Computed values

Compound & System & Method & Remark & Overall reaction energy per removed atom [eV] \\
\hline
α-AlF3(11-20) & reaction Al* + 3 F* + 2 HCOOH(g) → Al vacancy + AlF(HCOO)2(g) + 2 HF(g) at a top Al atom (originally bonded to 5 F), 1.39 nm² cell & HSE06-D3(BJ)//r2SCAN+rVV10 & r2SCAN+rVV10 missed its lab check on which materials etch & 3.69 \\